Ti₅ON₄ [R3̄m, rhombohedral] by r²SCAN → shear modulus 168 GPa, Young's modulus 420 GPa